At the r²SCAN+rVV10 level, the reaction N(surface) + 3/2 Br2(g) → 3 Br(surface) + 1/2 N2(g) on AlN(10-10), initially unterminated, after 2.2 N/nm² were exchanged for 3 Br each (0.93 nm² cell) (remark: not checked against measurements) shows a mean reaction energy between zero coverage and this coverage of -5.51 eV.

According to harmonic transition-state theory on optB88-vdW//rev-vdW-DF2, CH3C(CH)(CH3)NH2(a) → CH3C(C)(CH3)NH2(a) + H(a) on the Rh(111) facet (remark: the same calculation in rev-vdW-DF2 missed its lab check on barriers) has a log₁₀ of the forward rate constant kf (s⁻¹) at 200 °C of 9.9, a log₁₀ of the forward rate constant kf (s⁻¹) at 300 °C of 10.5, a log₁₀ of the forward rate constant kf (s⁻¹) at 400 °C of 10.9 and a log₁₀(k_−1/s⁻¹), reverse step, per site with θ = 1 for each reacting adsorbate, T = 300 °C of 7.9.

At the HSE06 on r²SCAN geometries level, an O atom (bonded to 1 In, 1 Ga and 1 Zn; 3.52 Å from the defect) at an O vacancy holding two H (charge 0; as two H on metals; the missing O was bonded to 2 In, 1 Ga and 1 Zn; nearest metals Zn at 2.0 Å, Ga at 2.4 Å, In at 2.5 Å, In at 2.5 Å and Ga at 3.3 Å) in InGaZnO4 (amorphous, low density, 4.75 g/cm³) (remark: such values missed their lab check; a learned potential made the glass) shows a ¹⁷O quadrupole coupling C_Q (eQV_zz/h) of 4.64 MHz.

At the r²SCAN ΔSCF on r²SCAN+rVV10 geometries level, an F atom (bonded to C; one of 2 alike) of intact adsorbed CHF3 on pristine α-Al2O3(0001) (coverage 0.73 per nm²) (remark: its lab check passed, but had no case like this) shows a F 1s binding energy (referenced to the vacuum level of the adsorbate-free surface, calibrated to one measured line) of 694.41 eV.

According to HSE06, germanium substituting for nitrogen in GaN (net spin 3 μB at charge +2 and 2 μB at charge +1, in a metastable form at charge +1) (remark: the carrier changes its orbital on the way; from an extrapolated curve; such barriers missed their lab check, and real ones can be far lower) has a classical thermal barrier for electron capture from the 1D configuration-coordinate model, starting charge state +2 of 1.21 eV.

At the ωB97X-D3(BJ) level, gaseous VCl3(OEt) (name: trichloro(ethoxo)vanadium) shows a highest Hirshfeld spin population among the chlorine atoms of 0.04 and an integrated Hirshfeld spin density on the ethoxo ligand of -0.01.

At the r2SCAN level, an In atom (bonded to 5 O and 1 H; to 6 O without the defect; 1.88 Å from the defect) at an O vacancy holding one H (charge -1; as H on metal; the missing O was bonded to 3 In and 1 Zn; nearest metals Zn at 1.9 Å, In at 2.2 Å, In at 2.6 Å, In at 3.1 Å and Zn at 3.7 Å) in amorphous In-Ga-Zn oxide (In:Ga:Zn = 1:1:2) (remark: not checked against measurements; a learned potential made the glass; metals trap two of the electrons, and in HSE06 such forms are almost never as stable as charge +1; includes a lasting rearrangement of the glass; without the cell's charged background, about 0.2 eV higher per unit of positive charge; with the core hole its sign may differ) shows an initial-state chemical shift of the In 1s binding energy from its mean in the defect-free film of 0.36 eV and an initial-state In 1s core-level shift (CLS) from the same atom's binding energy in the pristine structure of 0.12 eV.

At the HSE06-D3//r²SCAN+rVV10 level, CF2 at the clean hexagonal La2O3(0001) surface (coverage 0.83 per nm², intact) (remark: not checked against measurements; at best metastable, as a reacted form is lower in r2SCAN+rVV10) shows an energy of adsorption, negative when adsorption is favorable of -2.02 eV.

At the HSE06-D3(BJ)//r²SCAN+rVV10 level, the etch step (*O)2SiF2 + HCl(g) + H2O(g) → (*O)SiClF2 + *OH + H2O(g) (HCl breaking the Si-O back bond, with H2O as the proton's relay; once the site has reacted with 1 HF) on hydroxylated α-cristobalite SiO2(101) with 4.9 single silanols per nm² (1.63 nm² cell) (remark: not checked against measurements) shows a reaction energy from the separated reactants to the separated products of 0.30 eV, an energy of reaction at the most favorable site found, from isolated reactants to desorbed products of 0.02 eV and a reaction energy from the separated reactants to the adsorbed products, before desorption of -0.33 eV.

According to LAK on r²SCAN geometries, a Ga atom (neighbours O at 1.81, 1.85, 1.93 and 1.97 Å; nearest metal Ga at 3.07 Å; 2.13 Å from the defect) at an O vacancy (charge +1; the missing O was bonded to 1 Ga and 3 Zn; nearest metals Zn at 1.9 Å, Zn at 2.0 Å, Zn at 2.1 Å, Ga at 2.1 Å and Ga at 3.2 Å) in amorphous oxide of Ga and Zn in the atomic ratio 1:1 (remark: not checked against measurements; a learned potential made the glass; the isotropic part lacks core polarization; this form is never the stable one in HSE06) has a Ga-69 isotropic HFCC of 26.8 MHz, a ⁶⁹Ga hyperfine tensor principal component with the smallest absolute value of 23.5 MHz, a principal value of A(⁶⁹Ga) with the second-largest magnitude of 23.7 MHz and a principal value of A(⁶⁹Ga) with the largest magnitude of 33.3 MHz.

According to RPBE//rev-vdW-DF2, the surface reaction chain-C6(ads) → CCCCC(ads) + C(ads) on Mo(110) (chain-C6: a chain of bare carbon atoms) has an Ea from the adsorbed reactant of 1.50 eV.

According to rev-vdW-DF2, a 5-layer stack of GaS in AbbA CaaC AbbA CaaC AbbA stacking (sites lettered from the bottom, anions in capitals) (remark: not checked against measurements) has a distance between neighboring atomic planes at the interface of layers 1 and 2 from the bottom of 3.129 Å, a distance between neighboring atomic planes at the interface of layers 2 and 3 from the bottom of 3.132 Å, a distance between neighboring atomic planes at the interface of layers 3 and 4 from the bottom of 3.132 Å and a distance between neighboring atomic planes at the interface of layers 4 and 5 from the bottom of 3.129 Å.